Computed values

The band of the Si-Cl stretch of Cl bonded to Si (one mode per cell) at the reacting site before the step SiCl2(g) + Cl* → SiCl3* (at a surface Si atom) on Cl-covered Si(110) (1.3 nm² cell) was studied in DFT-PBEsol (remark: not checked against measurements; rough, from few k-points), where its per-cell infrared absorption intensity summed over x and y in the surface plane equals 7.5 km/mol.

Within rev-vdW-DF2, CH3 adsorbed on Al/Rh-terminated RhAl(110) precovered with 7.9 CH3 per nm² (1.01 nm² cell) is found to have an adsorbate net charge from Bader charge analysis of -0.35 e, a work-function difference between the surface with and without the adsorbate of -0.35 eV and a highest adsorbate normal-mode frequency (harmonic approximation) of 3049 cm-1.

substitutional C on the Si site near the SiO2/4H-SiC(1-100) interface (5.5 Å into the 4H-SiC from interface 1, at a site bonded to 4 C) was studied in hybrid DFT (HSE06) (remark: one site in one model; shallow levels aren't counted), where its lowest-energy charge state throughout the 4H-SiC gap equals 0.00 e.

the gas-phase dissociative ionization e⁻ + SiCl(NH3) → Si(NH3)⁺ + Cl + 2 e⁻ was studied in ωB97M-V//ωB97X-D3(BJ) (remark: not checked against measurements), where its thermochemical reaction threshold ΔE(0 K) equals 10.67 eV.